Calculated properties

| Crystal | Space group | Case | Method | Result |
|---|---|---|---|---|
| cubic Pb6GeO8(110) | F-43m | - | band alignment in G0W0 (on r2SCAN's bands) | ionization energy (G0W0) 6.39 eV; electron affinity from one-shot GW 2.70 eV; hole barrier height Φh from rutile-phase TiO2 (G0W0) -1.78 eV; lowest carrier injection barrier from rutile-phase TiO2 in one-shot GW -1.78 eV; G0W0 conduction band offset at the most stable surface relative to rutile TiO2 2.08 eV |
| tetragonal Cs2HgNiCl6 | I4/mmm | - | r2SCAN+rVV10 | enthalpy of formation -1.6 eV/atom |
| KSbSe2 | P-1 | (010) surface | the study of adsorption in HSE06 (starting from r2SCAN+rVV10's structures) | E_ads of CO (HSE06) -0.10 eV |
| monoclinic Ca3CoC4(100) | C2/m | NM calculation | DFT (r2SCAN) | WF 2.5 eV |